With r2SCAN, we obtain for CdInAlSnN4 (I-4) an average volume per atom of 14.1 Å3/atom. With HSE06, we obtain for La2H2TeF2 (R-3m) a computed energy band gap of 2.46 eV. With HSE06, we obtain for Sn2NbVB4O6N4 (P312) a computed energy band gap of 2.53 eV. With r2SCAN, we obtain for Ba9Fe3N10 (P63/m) a largest local moment of 1.46 μ_B, a J_s of 0.00 T and an energy of the lowest non-ferromagnetic order relative to the ferromagnetic state of -13.4 meV per magnetic atom. With r2SCAN+rVV10, we obtain for the HgGaBS4 (100) surface (I-4) an ionisation energy I at the semilocal level of 6.83 eV and a depth of the conduction band minimum below the vacuum level in semilocal DFT of 4.87 eV. Calculations on the H_i defect in cubic BAs with the study of a defect (r2SCAN+rVV10, against HSE06's band edges) yield a ΔH_f of the defect at E_F = E_VBM + E_g/2 in its most favorable growth limit of 3.06 eV. Calculations on the NiCu4Zn (131) surface (Cmmm) with r2SCAN (remark: on (131), with the saddle 0.42 eV below the gas) yield a dissociative adsorption barrier of gas-phase H2 (r2SCAN) of 0 eV. With r2SCAN, we obtain for MgZn5O6 (Cm) a bulk elastic modulus of 145 GPa. Calculations on the Co8ZnAl7 (111) surface (Pm-3m) with r2SCAN yield a surface energy σ of 2.60 J m⁻². With r2SCAN, we obtain for NiRu2Os7Cu6Zn2H2 (P3m1) a density of 14.44 g/cm3, an E_compound − E_competing phases of 82 meV atom⁻¹, a cohesive energy of 5.22 eV per atom and a N(E_F) of 0.49 per eV per atom. With r2SCAN, we obtain for GeSiSe4 (I-4) a formation enthalpy of -0.40 eV per atom. Calculations on the SrZr3C2N2 (01-18) surface (R-3m) with r2SCAN (remark: on (01−18), nearest to N) yield a r²SCAN barrier height ΔE‡ for dissociating adsorbed NH3 of 0.19 eV and an energy of the NH3 dissociation transition state with the r2SCAN functional of -0.53 eV. Calculations on Na2W6N9 (P-62m) with r2SCAN yield an average volume per atom of 11.4 Å3/atom. Calculations on the FeTaO4 (001) surface (P-42_1m) (slab: large) with the study of adsorption in HSE06 (starting from r2SCAN's structures) yield a ΔE_ads(OH) at the HSE06 level of 1.40 eV. With r2SCAN, we obtain for TaNb2AuC2S (P3m1) a density of 10.27 g/cm3, an E_compound − E_competing phases of 87 meV atom⁻¹, a cohesive energy of 6.73 eV per atom and a N(E_F) of 0.43 per eV per atom. With HSE06, we obtain for Bi2SbO6 (C2/c) a computed direct band gap of 2.82 eV, a computed E_g (with SOC) of 2.78 eV, a density of 8.62 g/cm3 and an E_compound − E_competing phases of 21 meV atom⁻¹. With r2SCAN+rVV10, we obtain for Zn5S3F4 (C222_1) a shear modulus of elasticity of 30 GPa and an E of 80 GPa. With r2SCAN, we obtain for Tl2HfO3 (Pnma) a bulk elastic modulus of 37 GPa. Calculations on LiBiSeI2 (P3c1) with r2SCAN+rVV10 yield an average volume per atom of 34.3 Å3/atom. With r2SCAN+U, we obtain for Zn2FeAl3O8 (R-3m) a magnetic moment per atom of 0.00 μ_B/atom. With r2SCAN+rVV10, we obtain for TiH6C2P2O6 (P6_3) a barrier height for layer gliding of 0.23 meV/Å² and a barrier height for layer gliding (at the higher-barrier gap where there are two) of 0.23 meV/Å². With r2SCAN, we obtain for Co24Pt5 (I-43m) a formation enthalpy of -0.04 eV per atom. Calculations on Ni9Si2As (P-3m1) with r2SCAN yield a computed energy band gap of 0.00 eV. Calculations on Bi2Sc4N3 (P-3m1) with r2SCAN yield a magnetic moment per atom of 0.00 μ_B/atom.